HSE06 on r²SCAN geometries gives an O atom (bonded to 2 In and 1 Zn; 2.10 Å from the defect) at interstitial H (charge -1; as a hydroxyl; nearest metals Zn at 2.4 Å, Zn at 2.5 Å, Zn at 2.5 Å, Zn at 2.6 Å and In at 3.0 Å) in amorphous ternary oxide containing indium and zinc in a mole ratio of 2 to 1 (remark: such values missed their lab check; a learned potential made the glass; it may ionize in a larger cell; metals trap two of the electrons, and in HSE06 such forms are almost never as stable as charge +1) a quadrupole coupling C_Q of ¹⁷O of 4.48 MHz.

LAK on r²SCAN geometries predicts that an O atom (bonded to 1 In and 2 Ga at 1.84 to 2.30 Å) in amorphous ternary oxide containing indium and gallium in a mole ratio of 1 to 2 (pristine structure from quench run 6) (remark: such values missed their lab check; a learned potential made the glass) has a quadrupole coupling C_Q of ¹⁷O of 4.25 MHz.